DFT results

Q: What does DFT (r2SCAN) give for the (11-20) surface plane of Zr<sub>2</sub>AlN (R-3m, No. 166) (film thickness 9.6 Å)?
A: The vacuum work function is 3.15 eV.

Q: What does DFT (LDA) give for the (11-20) surface plane of LiZrSe<sub>2</sub> (P-3m1, No. 164) (film thickness 11.0 Å)?
A: The vacuum work function is 4.48 eV.

Q: What does DFT (r2SCAN) give for the (100) surface plane of orthorhombic SrCuO<sub>2</sub> (film thickness 5.4 Å)?
A: The vacuum work function is 2.97 eV.

Task: estimate the vdW-DF-cx result for the (11-20) surface plane of Zr<sub>4</sub>C<sub>3</sub>P (R-3m, No. 166) (film thickness 6.7 Å).
Answer: vacuum work function 3.07 eV

Task: estimate the HSEsol result for the (11-20) surface plane of Hf<sub>2</sub>AlC MAX phase (P6<sub>3</sub>/mmc, No. 194) (film thickness 8.1 Å).
Answer: vacuum work function 3.18 eV

Task: estimate the DFT (LDA) result for the (10-10) surface plane of YNi<sub>2</sub>In (P6<sub>3</sub>/mmc, No. 194) (film thickness 11.3 Å).
Answer: vacuum work function 3.72 eV

Q: What does hybrid DFT (HSE06) give for the (110) surface plane of PdAuIn<sub>2</sub> (Fm-3m, No. 225) (film thickness 11.7 Å) (remark: doubtful)?
A: The vacuum work function is 4.38 eV.

Task: estimate the hybrid DFT (HSE06) result for the (110) surface plane of AgAuPdSn (F-43m, No. 216) (film thickness 18.4 Å).
Answer: vacuum work function 4.50 eV

Q: What does DFT (LDA) give for a 2D slab of V<sub>2</sub>S (P4/nmm, No. 129) (3-layer slab)?
A: The vacuum work function is 4.58 eV.

Q: What does DFT (r2SCAN) give for the (11-20) surface plane of Ru<sub>7</sub>Co (P-6m2, No. 187) (film thickness 5.4 Å) (remark: doubtful)?
A: The vacuum work function is 4.48 eV.

Task: estimate the DFT (PBEsol) result for the (100) surface of SrPt2GaAl (I-4m2) (10.5 Å film).
Answer: vacuum work function 3.75 eV

Task: estimate the DFT (PBEsol) result for the (11-20) surface plane of TaFeB<sub>4</sub> (P6/mmm, No. 191) (film thickness 7.7 Å).
Answer: vacuum work function 4.72 eV